DFT results

r2SCAN predicts that the B_i[0] defect in tetragonal Sc2HfIr9 in P4/mmm, tetragonal (24-site supercell, all Δμ = 0 relative to the elemental phases) has an energy of formation of -1.7 eV.

PET-MAD-S 1.6 (machine-learned potential) gives the Vac_N[0] defect (site 8 of 8) in trigonal InGa4Al3N8 in P3m1, trigonal (48-site supercell, all Δμ = 0 relative to the elemental phases) an energy of formation of 4.3 eV.

MACE-MPA-0 (machine-learned potential) predicts that the Pt_Ir[0] defect (next to 10 Ir and 2 Pt) in cubic Ir7Pt in Fm-3m, cubic (platinum-rich, 32 atoms/cell) has an energy of formation of 0.2 eV.

PBEsol predicts that the Vac_Se[0] defect (next to 6 Zr) in hexagonal ZrTiCSe in P-6m2, hexagonal (32-site supercell, all Δμ = 0 relative to the elemental phases) has an energy of formation of 3.6 eV.